CuPbO2 in P4mm; vdW-DF-cx (remark: doubtful: it relaxed to a cell whose proportions differ from the given one's by over 8%); DOS near EF (about ±0.2 eV) 0.397 states/eV per atom; ⟨vF⟩ 4.177 10⁵ m/s; Voigt–Reuss–Hill shear modulus 56.10 GPa; polycrystalline Young's modulus (Hill) 146.6 GPa; Poisson's ratio νH in the Hill approximation 0.307